| compound | space group | system | method | EA [eV] |
|---|---|---|---|---|
| ordered Sn₀.₂₅Si₀.₇₅C | R3m, #160 | (112̄0) surface, d_slab = 8.1 Å | r2SCAN | 4.85 |